Q: What does r²SCAN+rVV10 give for tetragonal (P42/nmc) HfO2 with N on 3.12% of the anion sites and H on 3.12% of the anion sites (stress-free, Hf32O60N2H2 cell)?
A: The effective coordination number of Hf is 6.6, the mean bond length of Hf is 2.137 Å, the effective coordination number of O is 3.3, the mean bond length of O is 2.140 Å, the effective coordination number of H is 2.3 and the mean bond length of H is 2.048 Å.